Calculated properties

Formula & Theory & Remark & E(step foot) − E(terrace) [eV] \\
\hline
lone Ni adatom at a square-microfaceted A step on Ag(111) & RPBE & functionals disagree on its spin & -0.636 \\
lone Ag adatom at a square-microfaceted A step on Ru(0001) & DFT (PBEsol) & - & -0.700 \\
lone Au adatom at a square-microfaceted A step on Ti(0001) & RPBE & - & -0.333 \\
isolated Nb adatom at a close-packed step edge of Ir(100) & r²SCAN+rVV10 & - & -0.352 \\
lone Sn adatom at a square-microfaceted A step on Pt(111) & RPBE & - & -0.568 \\
isolated Ag(ads) at step B (triangular microfacet) of Pd(111) & RPBE & the slab's magnetism may be an artefact & -0.407 \\
isolated Hf(ads) at step B (triangular microfacet) of Cu(111) & RPBE & the adatom is metastable, as it's lower once it enters or rearranges the surface & -0.984 \\